{"formula": "Te4Sb3AsI4", "sg": "Cm, No. 8", "xc": "r2SCAN+D3(BJ)", "ΔHf [eV per atom]": -0.34}